Calculated properties

crystal	case	functional	remark	result
O(2×2)/Ru(0001) surface with hcp-site O at 1/4 ML coverage	S atom (bonded to H and C, and to Ru of the surface; donating an H bond to O) of intact adsorbed PhSH, coverage 0.99 per nm²	PBEsol ΔSCF on r²SCAN+rVV10 geometries	not checked against measurements; at best metastable, as a reacted form is lower	core-level S 2p3/2 binding-energy shift (relative to S bonded to H and C in gaseous PhSH, after adding the adsorbate-free surface's work function) -0.62 eV
Al2O3 (amorphous, 7.2 surface OH per nm²)	S atom (in a molecule with no bond to the surface; bonded to 3 F) of intact adsorbed SF4, coverage 0.90 per nm²	PBEsol ΔSCF on r²SCAN+rVV10 geometries	not checked against measurements; one small patch, and a learned potential made the glass; the surface is metastable, as it has a lower form; partly dissociated, with a bond stretched by over 18%; at best metastable, as a reacted form is lower; less sure, as electrons probably drifted into a level that the hole pulls down; a charge-transfer final state, so the main line may lie higher	sulfur 2p3/2 core-electron binding energy shift (ΔCEBE) from S bonded to 4 F in gaseous SF4 -1.09 eV
bare CoSi2(111), ending in a Si-Co-Si trilayer	S atom (bonded to 2 Si and Co of the surface) of reacted COS (split into CO (on Co) and S (on Co and Si)), coverage 0.91 per nm²	r²SCAN ΔSCF on r²SCAN+rVV10 geometries	not checked against measurements; other products may be lower	ΔBE(S 2p3/2) vs. S bonded to C in COS(g) (adsorbate-free surface work function Φ added) -4.16 eV; initial-state part of BE(S 2p3/2) + Φ(adsorbate-free surface) − BE(2p3/2 of C-bonded S in COS gas) 0.04 eV; core-hole screening part of the S 2p3/2 CLS relative to S bonded to C in an isolated COS molecule, with the pre-adsorption surface work function added to the binding energy -4.20 eV
Mo(110)-(2×1)-O (θ = 1/2, 3-fold hollow sites)	S atom (in SH; bonded to H, and to 3 Mo of the surface) of reacted H2S (split into SH (on Mo) and H (on Mo)), coverage 0.89 per nm²	RPBE ΔSCF on r²SCAN+rVV10 geometries	not checked against measurements; other products may be lower	S 2p3/2 chemical shift from sulfur bonded to 2 H in the free H2S molecule, vacuum-referenced by adding the adsorbate-free surface's work function -3.13 eV
clean NiAl(110)	S atom (bonded to H and C, and to Ni of the surface) of intact adsorbed EtSH, coverage 1.08 per nm²	PBEsol ΔSCF on r²SCAN+rVV10 geometries	not checked against measurements	core-level S 2p3/2 binding-energy shift (relative to S bonded to H and C in gaseous EtSH, after adding the adsorbate-free surface's work function) -0.74 eV